Computed values

With DFT (LDA), we obtain for the orthorhombic AgCu2Sn(001) surface in No. 63 (thickness t = 11.0 Å) a workfunction of 4.82 eV.